Within DD-RSH-CAM with spin-orbit coupling, BaGeTeO6 (P-6c2) is found to have a calculated DD-RSH-CAM minimum direct gap minus fundamental gap of 0.32 eV.
SmIrSb (Pnma) was studied in Meep, on r2SCAN, where its wire-grid polarizer extinction ratio at 365 nm equals 26.6 dB and its wire-grid polarizer transmittance at 365 nm equals 66 %.